DFT results

zinc germanium dinitride (space group P2$_1$/c, monoclinic) by DFT (PBEsol) -> minimum nearest-neighbour distance for Zn 1.976 Å